Calculated properties

Within r2SCAN+rVV10, a surface O atom (bonded to 2 Hf, and to Si of the adsorbate; 1.3 Å below the adsorbate-free surface's top heavy atom) beside reacted SiH2 (turned into H3OSi (with OH from the slab, on O)) on amorphous HfO2 with 6.7 OH groups/nm² (coverage = 0.84/nm2) (remark: one small patch, and a learned potential made the glass; other products may be lower) is found to have a shortest O–Hf bond length of 2.11 Å, a distance from O to its farthest bonded Hf neighbor of 2.26 Å and a length of the O-Si bond to the adsorbed species of 1.66 Å.